Computed values

When IrBiY<sub>2</sub>O<sub>8</sub> (#65) is calculated with DFT (r2SCAN), the mean on-site interatomic force constant (IFC) for Y is 222 N/m, the mean on-site interatomic force constant (IFC) for Bi is 352 N/m, the mean on-site interatomic force constant (IFC) for Ir is 672 N/m and the mean on-site interatomic force constant (IFC) for O is 188 N/m.

We ran DFT (r2SCAN) on tetragonal Ru2DyGe2 (I4/mmm, tetragonal) and found that its mean on-site interatomic force constant (IFC) for Dy is 62 N/m, its mean on-site interatomic force constant (IFC) for Ru is 239 N/m and its mean on-site interatomic force constant (IFC) for Ge is 212 N/m.

When IrSbS (#29) is calculated with DFT (r2SCAN), the mean on-site interatomic force constant (IFC) for Ir is 279 N/m, the mean on-site interatomic force constant (IFC) for Sb is 252 N/m and the mean on-site interatomic force constant (IFC) for S is 190 N/m.

We ran r2SCAN+rVV10 on Cs<sub>2</sub>Mg(SCN)<sub>4</sub>·2H<sub>2</sub>O (#15) and found that its mean on-site interatomic force constant (IFC) for S is 224 N/m.

We ran r2SCAN+U on MgFeSiO4 (Pnma) and found that its mean on-site interatomic force constant (IFC) for Mg is 151 N/m, its mean on-site interatomic force constant (IFC) for Fe is 169 N/m, its mean on-site interatomic force constant (IFC) for Si is 727 N/m and its mean on-site interatomic force constant (IFC) for O is 283 N/m.

When YMnGe (Pnma) is calculated with DFT (r2SCAN), the mean on-site interatomic force constant (IFC) for Y is 113 N/m, the mean on-site interatomic force constant (IFC) for Mn is 90 N/m and the mean on-site interatomic force constant (IFC) for Ge is 117 N/m.

We ran r2SCAN+rVV10 on BaSrMgAs2 (Cmc21) and found that its mean on-site interatomic force constant (IFC) for Ba is 78 N/m, its mean on-site interatomic force constant (IFC) for Sr is 65 N/m, its mean on-site interatomic force constant (IFC) for Mg is 75 N/m and its mean on-site interatomic force constant (IFC) for As is 85 N/m.

We ran r2SCAN+rVV10 on Cs3AuO (P63/mmc) and found that its mean on-site interatomic force constant (IFC) for Cs is 39 N/m, its mean on-site interatomic force constant (IFC) for Au is 12 N/m and its mean on-site interatomic force constant (IFC) for O is 56 N/m.